DFT results

Calculations on LiBe2GaSe4 [#82] (temperature: 300) with Boltzmann equation in r²SCAN+rVV10 yield an average κ_lat (r2SCAN+vdW, 300 K) of 19.0 W m⁻¹ K⁻¹, a lattice contribution to the thermal conductivity along the least conducting axis at 300 K, calculated by solving the BTE with the r²SCAN functional of 17.42 W m⁻¹ K⁻¹, a κ_L anisotropy (max/min) at 300 K from the r²SCAN phonon BTE of 1.14, an average relative linewidth ⟨Γ/ω⟩ at 300 K from the r2SCAN phonon Boltzmann equation of 0.58 % and a relative coherence contribution to the lattice thermal conductivity at 300 K (BTE, r2SCAN) of 0.35 %.
Calculations on a K3NaMg2Si2O8(201) slab [#29] with r²SCAN+rVV10 (remark: may be polar) yield a surface energy per unit area of 1.1 J/m2.
Calculations on Cu2ZnBSe3Cl [Pmn21] with HSE06 yield a computed energy band gap of 1.6 eV.
Calculations on Al2Si2O7 [#2] with r2SCAN yield a modulus of rigidity of 89 GPa and an E-modulus of 224 GPa.
Calculations on NdTiTaO6 [#149] with r²SCANh yield a high-frequency dielectric constant of 4.33, a frequency of the lowest Γ-point optical mode of 12 cm-1 and a top of the phonon spectrum at Γ with the LO–TO correction applied of 773 cm-1.
With HSE06, we obtain for ZnSb2 [#61] a computed energy band gap of 0.9 eV.
With r2SCAN, we obtain for Zr2Te [#62] a modulus of rigidity of 53 GPa and an E-modulus of 137 GPa.
With r2SCAN, we obtain for W2RhPt3 [#25] a volume of 15 Å3/atom.